Simulation summary

Q: What does DFT-r2SCAN give for an O atom (neighbours Ga at 1.85 Å (which has 4 O), Ga at 1.85 Å (3 O), In at 2.25 Å (6 O), In at 2.47 Å (6 O); 2.79 Å from the defect) at an O vacancy holding two H (charge 0; as two H on metals; the missing O was bonded to 2 Ga and 1 Zn; nearest metals Ga at 1.9 Å, Zn at 2.1 Å, Ga at 2.2 Å, In at 3.4 Å and Ga at 3.7 Å) in amorphous InGaZnO4 of low density (5.24 g/cm³) (remark: not checked against measurements; a learned potential made the glass; with the core hole its sign may differ)?
A: The initial-state ΔBE(O 1s) vs. the O mean in the defect-free film is -0.07 eV and the ΔEB(O 1s, initial state) with respect to the same site in the defect-free cell is -0.27 eV.